{"compound": "trigonal cesium rubidium potassium arsenide CsRb₃K₂As₂", "space_group": "P3m1", "method": "r²SCAN+rVV10 shifted to the HSE06 gap", "refractive index at long wavelengths": 2.59, "electronic permittivity": 6.69, "refractive index at 589 nm": 2.79, "birefringence at long wavelengths": 0.134, "birefringence at 589 nm": 1.065, "onset of direct absorption at 1 per μm [eV]": 0.88}